Calculations on Eu$_4$OI$_6$ [P6$_3$mc] with r2SCAN+rVV10 shifted to the HSE06 gap yield a refractive index at long wavelengths of 2.07, an electronic permittivity of 4.28, a refractive index at 589 nm of 2.14, a birefringence at long wavelengths of 0.020, a birefringence at 589 nm of 0.027 and a Abbe number of 17.
With r2SCAN shifted to the HSE06 gap, we obtain for Ca$_2$CuRh$_3$O$_8$ (calcium copper rhodium oxide) [Cm] a refractive index at long wavelengths of 3.18, an electronic permittivity of 10.1, a refractive index at 589 nm of 1.90, a birefringence at long wavelengths of 1.065, a birefringence at 589 nm of 0.671 and an onset of direct absorption at 1 per μm of 0.86 eV.